First-principles data

r²SCAN+rVV10 run on SiMeCl3 adsorbed on Si(100)-(2×1), with one Cl on each dimer atom, molecular adsorption, coverage 0.85 nm⁻² finished: shortest nonbonded distance from adsorbate Cl to surface Cl = 3.62 Å, largest change in Si-Cl bond length on adsorption = 0.005 Å, largest change in Si-C bond length on adsorption = -0.001 Å, largest change in C-H bond length on adsorption = 0.000 Å